DFT results

bare a-InGaZnO$_4$ surface, N atom (in C4H12HfN2; bonded to 2 C and Hf, and to Zn of the surface) of the adsorbed product of the step Hf(NMe2)3* → Hf(NMe2)2* + NMe2* (earlier: Hf(NMe2)4 dissociates at its bond to NMe2), adsorption density 0.86 nm⁻² by r2SCAN ΔSCF on r2SCAN+rVV10 geometries (remark: not checked against measurements; one small patch, and a learned potential made the glass; the product may have lower forms) -> core-level N 1s binding-energy shift (relative to N bonded to 2 C and Hf in gaseous Hf(NMe2)4) 1.07 eV, initial-state part of the N 1s shift (relative to N bonded to 2 C and Hf in gaseous Hf(NMe2)4) 2.05 eV, final-state (screening) part of the N 1s shift (relative to N bonded to 2 C and Hf in gaseous Hf(NMe2)4) -0.98 eV
hydroxylated monoclinic HfO2(001), with 7.6 bridging OH per nm², N atom (in C4H12HfN2; bonded to 2 C and Hf, and to Hf of the surface) of the adsorbed product of the step O-H* + O-Hf(NMe2)3* → (O)2Hf(NMe2)2* + HNMe2 (earlier: Hf(NMe2)4 binds at O-H and loses NMe2 as HNMe2), coverage 0.95 per nm² by r2SCAN ΔSCF on r2SCAN+rVV10 geometries (remark: not checked against measurements; the product may have lower forms) -> core-level N 1s binding-energy shift (relative to N bonded to 2 C and Hf in gaseous Hf(NMe2)4) 0.05 eV, initial-state part of the N 1s shift (relative to N bonded to 2 C and Hf in gaseous Hf(NMe2)4) 0.98 eV, final-state (screening) part of the N 1s shift (relative to N bonded to 2 C and Hf in gaseous Hf(NMe2)4) -0.93 eV
SiO2 on the polar faces of GaN, N atom (bonded to 4 Ga at 1.88 to 1.98 Å; 2.8 Å from the defect's centre; 1.4 Å into the GaN from the interface at the Ga face (0001) of GaN) at an O vacancy with added F (charge +1; 1.0 Å into the amorphous SiO2 from the interface at the Ga face (0001) of GaN) in a stack by r2SCAN ΔSCF on HSE06 geometries (remark: atoms' shifts narrowly missed their lab check; one small model of the interface) -> core-level N 1s binding-energy shift (relative to the same atom without the defect) 1.13 eV
AlN(10-10), with one NH2 on each top Al and one H on each top N, N atom (in C4H13N2Si; bonded to 2 C and Si; accepting an H bond from N; one of 2 alike) of the adsorbed product of the step N-H* + SiH(NMe2)3 → N-SiH(NMe2)2* + HNMe2, coverage 1.08 per nm² by HSE06 ΔSCF on r2SCAN+rVV10 geometries (remark: not checked against measurements; the product may have lower forms) -> core-level N 1s binding-energy shift (relative to N bonded to 2 C and Si in gaseous SiH(NMe2)3) -1.11 eV
ZnSe, In substituting for Zn paired with N substituting for Se (In$_{Zn}$–N$_{Se}$), charge 0, atom: N with 3 Zn at 1.99 Å and 1 In at 2.12 Å, part of the defect by HSE06 ΔSCF on r2SCAN geometries (remark: such values missed their lab check) -> core-level N 1s binding-energy shift (relative to N on Se's site at charge -1) 0.72 eV
hydroxylated (0001) surface of α-Al$_2$O$_3$ with a bridging OH density of 15.3 nm⁻², N atom (in C12H29N3Ta; bonded to C and Ta) of the adsorbed product of the step O-H* + Ta(NtBu)(NEt2)3 → O-Ta(NtBu)(NEt2)2* + HNEt2, adsorption density 0.73 nm⁻² by HSE06 ΔSCF on r2SCAN+rVV10 geometries (remark: not checked against measurements; the product may have lower forms) -> core-level N 1s binding-energy shift (relative to N bonded to C and Ta in gaseous Ta(NtBu)(NEt2)3) -1.24 eV
Si3N4 on the polar faces of Al0.25Ga0.75N, N atom (bonded to 1 N at 1.65 Å, 2 Si at 1.75 to 1.86 Å and 1 Ga at 2.10 Å; 3.4 Å from the defect's centre; 1.3 Å into the amorphous Si3N4 from the interface at the metal face (0001) of Al0.25Ga0.75N) at an N dangling bond (backed by two Si and one Al) with Se in place of the N (charge +2; 1.4 Å into the amorphous Si3N4 from the interface at the metal face (0001) of Al0.25Ga0.75N) in a stack by r2SCAN ΔSCF on HSE06 geometries (remark: atoms' shifts narrowly missed their lab check; one small model of the interface; includes a wider rearrangement of the stack; its carriers may lie in a trap of the stack's own; a bond of the stack has broken; a final state kept from drawing electrons into an empty level) -> core-level N 1s binding-energy shift (relative to the same atom without the defect) 3.05 eV
pristine Cu(100), N atom (in C6H18N3Sn; bonded to 2 C and Sn, and to Cu of the surface) of reacted Sn(NMe2)4 (split into C6H18N3Sn (on Cu) and C2H6N (on Cu)), adsorption density 0.99 nm⁻² by PBEsol ΔSCF on r2SCAN+rVV10 geometries (remark: not checked against measurements; other products may be lower) -> core-level N 1s binding-energy shift (relative to N bonded to 2 C and Sn in gaseous Sn(NMe2)4, after adding the adsorbate-free surface's work function) -0.67 eV
bare TiN(100), N atom (in C4H12HfN2; bonded to 2 C and Hf, and to Ti of the surface) of the adsorbed product of the step Hf(NMe2)3* → Hf(NMe2)2* + NMe2* (earlier: Hf(NMe2)4 dissociates at its bond to NMe2), coverage 0.86 per nm² by PBEsol ΔSCF on r2SCAN+rVV10 geometries (remark: not checked against measurements; the program warned about the relaxation's electronic state; the product may have lower forms) -> core-level N 1s binding-energy shift (relative to N bonded to 2 C and Hf in gaseous Hf(NMe2)4, after adding the adsorbate-free surface's work function) -1.22 eV
SiO$_2$ film on Si$_3$N$_4$, N atom (bonded to 3 Si at 1.70 to 1.76 Å; 2.9 Å from the defect's centre; 6.2 Å into the amorphous Si3N4 from the other interface) at an N vacancy (charge 0; spin moment 1 μB; 6.2 Å into the amorphous Si3N4 from the interface) in a stack by PBEsol ΔSCF on HSE06 geometries (remark: atoms' shifts narrowly missed their lab check; one small model of the interface; the mean of any spin-split line) -> core-level N 1s binding-energy shift (relative to the mean line inside the amorphous Si3N4 without the defect) -0.10 eV
NH$_2$/NH-terminated β-Si$_3$N$_4$(0001) with 6.0 NH$_2$ nm⁻² and 6.0 NH nm⁻², N atom (in a molecule with no bond to the surface; bonded to H, C and Si; one of 2 alike) of intact adsorbed SiH2(NHtBu)2, adsorption density 0.67 nm⁻² by PBEsol ΔSCF on r2SCAN+rVV10 geometries (remark: not checked against measurements) -> core-level N 1s binding-energy shift (relative to N bonded to H, C and Si in gaseous SiH2(NHtBu)2) -1.40 eV
Si$_3$N$_4$/Si(001) interface, N atom (bonded to 3 Si at 1.74 to 1.78 Å; 4.3 Å from the defect's centre; 4.5 Å into the amorphous Si3N4 from the interface) at an N vacancy (charge +1; 1.6 Å into the amorphous Si3N4 from the interface) in a stack by HSE06 ΔSCF (remark: atoms' shifts narrowly missed their lab check; one small model of the interface) -> core-level N 1s binding-energy shift (relative to the mean line inside the amorphous Si3N4 without the defect) 0.37 eV
Si3N4 on the polar faces of GaN, N atom (bonded to 4 Si at 1.86 to 1.95 Å; 3.2 Å from the defect's centre; 3.8 Å into the amorphous Si3N4 from the interface at the Ga face (0001) of GaN) at an N vacancy (charge +1; 5.3 Å into the amorphous Si3N4 from the interface at the N face (000-1) of GaN) in a stack by HSE06 ΔSCF (remark: atoms' shifts narrowly missed their lab check; one small model of the interface; includes a wider rearrangement of the stack; atoms move off their sites; a bond of the stack has broken; includes this model's interface dipole) -> core-level N 1s binding-energy shift (relative to the mean line inside the GaN without the defect) 1.61 eV
hydroxylated α-cristobalite SiO$_2$(101) (single silanols, 4.9 OH/nm²), N atom (in C6H17N3Zr; bonded to 2 C and Zr; accepting an H bond from O) of the adsorbed product of the step O-Zr(NMe2)3* + O → O-Zr(NMe2)2(NMeCH2)* + OH (earlier: Zr(NMe2)4 binds at O-H and loses NMe2 as HNMe2), adsorption density 0.61 nm⁻² by PBEsol ΔSCF on r2SCAN+rVV10 geometries (remark: not checked against measurements; the product may have lower forms) -> core-level N 1s binding-energy shift (relative to N bonded to 2 C and Zr in gaseous Zr(NMe2)4) 0.76 eV
hydroxyl-covered monoclinic ZrO$_2$(-111) with a bridging OH density of 4.5 × 10¹⁴ cm⁻², N atom (in C10H31N5Ta; bonded to 2 C and Ta; one of 4 alike) of reacted Ta(NMe2)5 (turned into C10H31N5Ta (with H from the slab, on O)), adsorption density 0.75 nm⁻² by HSE06 ΔSCF on r2SCAN+rVV10 geometries (remark: not checked against measurements; other products may be lower) -> core-level N 1s binding-energy shift (relative to N bonded to 2 C and Ta in gaseous Ta(NMe2)5, a mean over 5 such atoms) -0.37 eV
wurtzite GaN in P63mc, Re on Ga's site, charge 0, atom: N with 3 Ga at 1.94 to 1.95 Å and 1 Re at 2.00 Å, 2.0 Å from the defect by HSE06 ΔSCF on r2SCAN geometries (remark: such values missed their lab check) -> core-level N 1s binding-energy shift (relative to the perfect crystal) 0.00 eV